We ran DFT (PBEsol) on GaAl<sub>5</sub>As<sub>5</sub>Sb [P3m1] and found that its isotropic shear modulus μ (Hill approximation) is 37.08 GPa, its Hill-averaged Young's modulus is 93.93 GPa, its C<sub>11</sub> is 122.5 GPa, its C<sub>12</sub> is 42.80 GPa and its C<sub>13</sub> is 35.03 GPa.
We ran PET-OMAD-S (machine-learned potential) on GaAl<sub>2</sub>PSb<sub>2</sub> [P3m1] and found that its isotropic shear modulus μ (Hill approximation) is 28.63 GPa, its Hill-averaged Young's modulus is 73.39 GPa, its C<sub>11</sub> is 95.68 GPa, its C<sub>12</sub> is 35.38 GPa, its C<sub>13</sub> is 32.01 GPa and its C<sub>33</sub> is 114.7 GPa.
When MgGeAs2O8 [C2/m] is calculated with DFT (PBEsol), the isotropic shear modulus μ (Hill approximation) is 56.16 GPa, the Hill-averaged Young's modulus is 136.9 GPa, the Poisson's ratio (Voigt–Reuss–Hill average) is 0.219, the longitudinal wave velocity of the polycrystalline aggregate is 5.850 km/s and the shear sound speed (polycrystalline) is 3.511 km/s.
When CdZn<sub>4</sub>S<sub>4</sub>Te [R3m] is calculated with MACE-MPA-0 (machine-learned potential), the isotropic shear modulus μ (Hill approximation) is 21.79 GPa, the Hill-averaged Young's modulus is 57.61 GPa, the C<sub>11</sub> is 81.08 GPa, the C<sub>12</sub> is 39.88 GPa, the C<sub>13</sub> is 33.59 GPa and the C<sub>33</sub> is 112.3 GPa.